Q: What does rev-vdW-DF2 give for vtms adsorbed on Al/Cu-terminated θ-CuAl2(101) (vtms: vinyltrimethylsilane, SiC5H12)?
A: The zero-point energy change on adsorption is -0.02 eV, the net Bader charge on the adsorbate is -1.28 e, the work function change on adsorption (one adsorbate per 1.41 nm²) is -0.25 eV and the highest harmonic wavenumber of the adsorbate is 3017 cm-1.

Task: estimate the rev-vdW-DF2 result for the CH3OH adsorbate on Ir(100).
Answer: zero-point energy change on adsorption 0.05 eV, net Bader charge on the adsorbate 0.10 e, work function change on adsorption (one adsorbate per 1.19 nm²) -0.79 eV and highest harmonic wavenumber of the adsorbate 3503 cm-1

Task: estimate the rev-vdW-DF2 result for the cyclic adsorbate cyclo[C(CHCHO)CHCHCHCH] on a Rh(100) slab.
Answer: zero-point energy change on adsorption -0.01 eV, net Bader charge on the adsorbate -0.57 e, work function change on adsorption (one adsorbate per 1.16 nm²) -0.73 eV and highest harmonic wavenumber of the adsorbate 3103 cm-1

Task: estimate the rev-vdW-DF2 result for HiPr-amd adsorbed on Al-terminated NiAl(100) (HiPr-amd: N,N'-diisopropylacetamidine).
Answer: zero-point energy change on adsorption 0.03 eV, net Bader charge on the adsorbate -1.74 e, work function change on adsorption (one adsorbate per 1.49 nm²) -0.95 eV and highest harmonic wavenumber of the adsorbate 3271 cm-1

Q: What does rev-vdW-DF2 give for HfF4/HfSi(210) (Si termination, lattice parameters b < c < a)?
A: The zero-point energy change on adsorption is 0.03 eV, the net Bader charge on the adsorbate is -0.63 e, the work function change on adsorption (one adsorbate per 1.07 nm²) is 0.53 eV and the highest harmonic wavenumber of the adsorbate is 608 cm-1.